Computed values

Crystal & Symmetry & Theory & Result \\
\hline
orthorhombic CuSr$_2$S$_3$ & Immm & SevenNet-l3i5 (machine-learned potential) & volume 24.1 Å³ per atom \\
orthorhombic Ni$_3$Mo & Pmmm & HSE06 & density of states within about 0.2 eV of the Fermi level 0.536 states/eV per atom; mean Fermi velocity 5.026 10⁵ m/s \\